DFT-PBE gives calcium manganite in I4/mcm (remark: doubtful) a direction-averaged hole mass m_h (harmonic mean) of 2.781 m₀.
DFT-PBE gives La2SO6 in C2/c ((010) biaxial strain, ε_∥ = +1.6%, ε_⊥ = 0) (remark: doubtful) a direction-averaged hole mass m_h (harmonic mean) of 3.106 m₀.
DFT-r2SCAN gives GeSiN2O in P21 (remark: doubtful) a direction-averaged hole mass m_h (harmonic mean) of 1.993 m₀.
DFT-PBE predicts that HgZnS2 in P3m1 has a direction-averaged hole mass m_h (harmonic mean) of 0.230 m₀.
DFT-PBEsol gives Li3NbO4 in Pnma (remark: doubtful) a direction-averaged hole mass m_h (harmonic mean) of 4.214 m₀.
LAK predicts that YLaAl2O6 in P21/c (keeping the YLuAl2O6 lattice) has a direction-averaged hole mass m_h (harmonic mean) of 1.548 m₀.
DFT (LDA) gives cubic perovskite lead metastannate (under 3 GPa) (remark: doubtful) a direction-averaged hole mass m_h (harmonic mean) of 1.385 m₀.
DFT-PBEsol predicts that zinc metaphosphate in Cc (-1% axial strain in the [100] direction) has a direction-averaged hole mass m_h (harmonic mean) of 4.342 m₀, a strain energy per atom of 0.441 meV/atom and a tension-positive uniaxial stress of -0.706 GPa.
SCAN gives Al3AsSb2 in I-4m2 a direction-averaged hole mass m_h (harmonic mean) of 0.203 m₀.
PW91 gives calcium metaniobate in P42/mnm (ε_biax = -2.4% in the (001) plane) a direction-averaged hole mass m_h (harmonic mean) of 2.278 m₀.
DFT-PBEsol predicts that Sr2LaNbO6 in Pmm2 (ε_biax = +3% in the (001) plane) (remark: doubtful) has a direction-averaged hole mass m_h (harmonic mean) of 1.759 m₀.
PBE+D3(BJ) predicts that AgAlS2 in P3m1 (+1% uniaxial strain along [1-100]) has a direction-averaged hole mass m_h (harmonic mean) of 0.708 m₀, a strain energy per atom of 0.597 meV/atom and a tension-positive uniaxial stress of 1.056 GPa.
DFT-PBE predicts that Sr2ZrTiO6 in Pmna (remark: doubtful) has a direction-averaged hole mass m_h (harmonic mean) of 8.101 m₀.
GLLB-SC gives HfGe2TiO8 in C2/m (+2% biaxial strain in the (010) plane, other dimensions held) a direction-averaged hole mass m_h (harmonic mean) of 2.085 m₀.
DFT-PBEsol gives TaNbO5 in Pmn21 (ε_biax = -1.5% in the (001) plane) a direction-averaged hole mass m_h (harmonic mean) of 2.124 m₀, a strain energy per atom of 6.454 meV/atom and a mean in-plane normal stress in the tension-positive convention of -5.197 GPa.
DFT (LDA) predicts that zinc silicon nitride in P3m1 (uniaxial strain ∥ [0001]: +2%, transverse dimensions constant) has a direction-averaged hole mass m_h (harmonic mean) of 0.700 m₀, a strain energy per atom of 5.403 meV/atom and a tension-positive uniaxial stress of 8.319 GPa.